[r2SCAN] rock-salt MgPo: bulk elastic modulus = 43 GPa
[r2SCAN+U] BaCr2O4 (Pmmn): bulk elastic modulus = 129 GPa
[r2SCAN] Sc6Si10O29 (C2): bulk elastic modulus = 133 GPa
[r2SCAN] VMn2Co3Ge3 (Ima2): bulk elastic modulus = 135 GPa
[r2SCAN] Zn4BeO5 (P2_1): bulk elastic modulus = 162 GPa
[PBEsol] Ti7Pd9Sb9 (C2): bulk elastic modulus = 121 GPa
[r2SCAN] monoclinic GaAlO3 (C2/m): bulk elastic modulus = 193 GPa
[r2SCAN+D4] Hf4C3Cl2 (P-3m1): bulk elastic modulus = 76 GPa